| crystal | system | method | remark | interatomic potential at 1.6 Å [eV] | interatomic potential at 1.8 Å [eV] | interatomic potential at 2 Å [eV] | interatomic potential at 2.2 Å [eV] | interatomic potential at 2.4 Å [eV] | interatomic potential at 2.6 Å [eV] |
|---|---|---|---|---|---|---|---|---|---|
| an isolated pair of neutral K and Hf atoms | lowest electronic state found, relative to the separate atoms | scalar-relativistic r2SCAN | not checked against measurements; lacks spin-orbit coupling, which matters here | 14.08 | 6.704 | 3.244 | 1.566 | 0.675 | 0.162 |